Calculated properties

According to GGA-PBEsol, Mo1 Pt2 (space group Immm, #71) ((001)-plane biaxial strain: +2.4%) has a DOS near E<sub>F</sub> (about ±0.2 eV) of 0.682 states/eV per atom and a ⟨v<sub>F</sub>⟩ of 4.852 10⁵ m/s.
According to r2SCAN meta-GGA, Ca1 P6 (space group Pm-3m, #221) has a DOS near E<sub>F</sub> (about ±0.2 eV) of 0.401 states/eV per atom.